{"formula": "one Al atom on free-standing graphene with a single C vacancy, at 6% biaxial tension", "case": "where it lands", "xc": "r2SCAN+rVV10", "Bader charge of Al [e]": 2.36, "Hirshfeld moment of Al [μB]": 0.08, "net spin moment [μB]": 1, "shortest Al-C distance [Å]": 1.82}
{"formula": "one Al atom on a free-standing h-BN monolayer with a four-atom vacancy (one B atom plus its three nearest neighbors removed)", "case": "in its adsorbed configuration", "xc": "r2SCAN+rVV10", "Bader charge of Al [e]": 0.71, "Hirshfeld moment of Al [μB]": 0.20, "net spin moment [μB]": 1, "shortest Al-N distance [Å]": 2.40, "shortest Al-B distance [Å]": 2.40}
{"formula": "α-Al2O3", "case": "Au replacing Al (Au_Al), charge +2, atom: Al with 6 O at 1.80 to 2.10 Å, 2.8 Å from the defect", "xc": "r2SCAN meta-GGA", "Bader charge of Al (ground state) [e]": 2.50, "change in the Bader charge of Al (from the perfect crystal) [e]": -0.01}
{"formula": "AlN", "case": "Ga-H pair (Ga_Al–H_i), charge +1, atom: Al with 4 N at 1.83 to 2.09 Å and 3 Al at 2.58 to 2.59 Å, 2.0 Å from the defect", "xc": "r2SCAN meta-GGA", "Bader charge of Al (ground state) [e]": 2.40, "change in the Bader charge of Al (from the perfect crystal) [e]": -0.01}
{"formula": "Rh", "sg": "Fm-3m, no. 225", "case": "cleavage fracture on a (111) plane decorated with Al_Rh substitutional defects, Γ_Al = 4.0 nm⁻² (1 per 4 primitive 2D cells), cell charge q = 0, cleavage between atomic planes spaced by 2.19 Å, pre-cleavage state with Al in the host", "xc": "r2SCAN meta-GGA", "Bader charge of Al [e]": 2.06, "shortest Al-Rh distance [Å]": 2.683, "expansion normal to the sheet [Å]": 0.02}
{"formula": "substitutional Al on the Ta site in amorphous Ta39Al14N47", "case": "mean of the per-site values", "xc": "r2SCAN meta-GGA", "remark": "a learned potential made the glass", "Bader charge of Al [e]": 2.12, "Bader volume of Al [Å³]": 5.8, "magnetic moment of Al [μB]": 0.0, "distance from Al to its nearest atom [Å]": 1.96}
{"formula": "ZrN", "sg": "Fm-3m", "case": "Al on N's site", "xc": "r2SCAN meta-GGA", "Bader charge of Al [e]": -0.84, "magnetic moment of Al [μB]": 0.0, "relaxation volume [Å³]": 15.1, "shortest Al-Zr distance [Å]": 2.45}
{"formula": "RuAl(110) (clean surface)", "case": "surface Al atom (bonded to 6 Ru and 2 Al, and to O of the adsorbate; level with the adsorbate-free surface's top heavy atom; one of 3 alike) beside reacted O3 (split into 3 × O (on Al and Ru)), surface coverage 1.00 nm⁻²", "xc": "r2SCAN on r2SCAN+rVV10 geometries", "remark": "other products may be lower", "Bader charge of Al (ground state) [e]": 2.01, "Bader charge of Al (with the core hole, counting its charge) [e]": 0.96, "range of the initial-state Al 2p3/2 shifts over the like atoms (highest less lowest) [eV]": 0.08}
{"formula": "one Al atom on free-standing pristine monolayer 1H-TaS2", "case": "where it lands", "xc": "rev-vdW-DF2", "Bader charge of Al [e]": 1.48, "Hirshfeld moment of Al [μB]": 0.53, "net spin moment [μB]": 1.01, "shortest Al-S distance [Å]": 2.36, "shortest Al-Ta distance [Å]": 2.99}
{"formula": "α-cristobalite SiO2(101) surface with 4.9 single silanol groups per nm²", "case": "Al atom (in AlClH2N; bonded to N and Cl, and to 2 O of the surface) of the adsorbed product of the step O-AlCl2* + NH3 → O-AlCl(NH2)* + HCl (earlier: AlCl3 monomer binds at O-H and loses Cl as HCl), surface coverage 0.61 nm⁻²", "xc": "r2SCAN on r2SCAN+rVV10 geometries", "remark": "the product may have lower forms", "Bader charge of Al (ground state) [e]": 2.45, "Bader charge of Al (with the core hole, counting its charge) [e]": 2.82, "adsorbate's gain of Bader electrons with the core hole (which overstates the charge transfer)": 0.27}
{"formula": "adsorbate-free Ir(111)", "case": "Al atom (bonded to 2 Cl and C, and to 3 Ir of the surface) of intact adsorbed AlMeCl2, surface coverage 0.98 nm⁻²", "xc": "r2SCAN on r2SCAN+rVV10 geometries", "Bader charge of Al (ground state) [e]": 2.28, "Bader charge of Al (with the core hole, counting its charge) [e]": 1.86, "adsorbate's gain of Bader electrons with the core hole (which overstates the charge transfer)": 1.19}
{"formula": "NiAl(110) (clean surface)", "case": "surface Al atom (bonded to 6 Ni and 2 Al, and to N of the adsorbate; 0.3 Å above the adsorbate-free surface's top heavy atom; one of 2 alike) beside intact adsorbed SiMe2(NMe2)2, surface coverage 1.08 nm⁻²", "xc": "r2SCAN on r2SCAN+rVV10 geometries", "Bader charge of Al (ground state) [e]": 1.62, "Bader charge of Al (with the core hole, counting its charge) [e]": 0.16}
{"formula": "metal-insulator-metal structure with Pt(111) electrodes and an amorphous Al2O3 dielectric", "case": "Al atom (bonded to 4 O at 1.75 to 1.81 Å; 5.4 Å into the amorphous Al2O3 from the electrode's outer plane) in a stack", "xc": "r2SCAN meta-GGA", "remark": "one small model of the interface", "Bader charge of Al (ground state) [e]": 2.58, "gain of electrons on the atom with a core hole (in the bands within about 1 eV of the Fermi level)": 0.00}
{"formula": "one aluminum atom on an unsupported 1H-phase MoS2 monolayer with one sulfur vacancy on the upper side", "case": "initial adsorption site, atom arriving from below", "xc": "r2SCAN+rVV10", "Bader charge of Al [e]": 1.02, "Hirshfeld moment of Al [μB]": 0.00, "net spin moment [μB]": 1, "shortest Al-S distance [Å]": 2.54, "shortest Al-Mo distance [Å]": 3.24}
{"formula": "Al single atom on a free-standing 1H-MoTe2 monolayer with a single O-for-Te substitution in the top Te layer", "case": "in its adsorbed configuration, reached from the upper face", "xc": "r2SCAN+rVV10", "Bader charge of Al [e]": 0.95, "Hirshfeld moment of Al [μB]": 0.01, "net spin moment [μB]": 1, "shortest Al-O distance [Å]": 1.82}
{"formula": "adsorbate-free Ta(110)", "case": "Al atom (bonded to 4 Ta of the surface) of reacted AlCl3 (split into Al (on Ta) and 3 × Cl (on Ta)), surface coverage 0.81 nm⁻²", "xc": "r2SCAN on r2SCAN+rVV10 geometries", "remark": "other products may be lower", "Bader charge of Al (ground state) [e]": 0.20, "Bader charge of Al (with the core hole, counting its charge) [e]": -0.70, "adsorbate's gain of Bader electrons with the core hole (which overstates the charge transfer)": 1.87}
{"formula": "amorphous Al2O3 sandwiched between TiN(001) electrodes", "case": "Al atom (bonded to 4 O at 1.86 to 1.99 Å and 1 N at 1.92 Å; 2.1 Å into the amorphous Al2O3 from the electrode's outer plane) in a stack", "xc": "r2SCAN meta-GGA", "remark": "one small model of the interface; the stack has a lower, rebuilt form", "Bader charge of Al (ground state) [e]": 2.57, "gain of electrons on the atom with a core hole (in the bands within about 1 eV of the Fermi level)": 0.10}
{"formula": "bare CoSi2(111), ending in a Si-Co-Si trilayer", "case": "Al atom (in CH3Al; bonded to C, and to 3 Si and 3 Co of the surface) of reacted AlMe3 (split into CH3Al (on Co and Si) and 2 × CH3 (on Si)), coverage 0.91 per nm²", "xc": "r2SCAN on r2SCAN+rVV10 geometries", "remark": "other products may be lower", "Bader charge of Al (ground state) [e]": 2.06, "Bader charge of Al (with the core hole, counting its charge) [e]": 0.84, "adsorbate's gain of Bader electrons with the core hole (which overstates the charge transfer)": 2.07}
{"formula": "Ag", "sg": "Fm-3m", "case": "Al on Ag's site at the top of the slip by 1/6[11-2] on (111)", "xc": "r2SCAN meta-GGA", "Bader charge of Al (on the site nearest the fault plane) [e]": 1.00, "distance from Al to its nearest atom (on the site nearest the fault plane) [Å]": 2.791, "Bader charge of Al (far from the fault) [e]": 0.97, "distance from Al to its nearest atom (far from the fault) [Å]": 2.873, "relaxation volume (far from the fault) [Å³]": -2.4}
{"formula": "interstitial Al in amorphous Ti47N33O20", "case": "seeded in the largest open-volume sites and relaxed, site-averaged", "xc": "r2SCAN meta-GGA", "remark": "a learned potential made the glass", "Bader charge of Al (at the easiest hop's saddle) [e]": 2.08, "Bader volume of Al (at the easiest hop's saddle) [Å³]": 6.3, "magnetic moment of Al (at the easiest hop's saddle) [μB]": 0.0, "distance from Al to its nearest atom (at the easiest hop's saddle) [Å]": 1.80}